We ran r²SCAN+rVV10 on the band of the Si-O stretch of OH bonded to Si (mixed with the motion of the slab's own bonds; the higher in wavenumber of 2 such; one mode per cell) at the reacting site before the step O-HfI3* + H2O → O-HfI2(OH)* + HI (earlier: HfI4 binds at O-H and loses I as HI) on (101) surface of α-cristobalite SiO$_{2}$ with 4.9 Q³ silanols/nm² (1.6 nm² cell) and found that its mean length of the stretching bonds is 1.612 Å, its Cartesian force constant between the bond's two atoms (along the bond) is 29.5 eV/Å² and its share of the named motion in the band is 75 %.